Simulation summary

Q: What does DFT (r2SCAN) give for intermetallic Ti$_{3}$V$_{5}$Cr$_{16}$ in #215?
A: The V/N is 12.6 Å3/atom.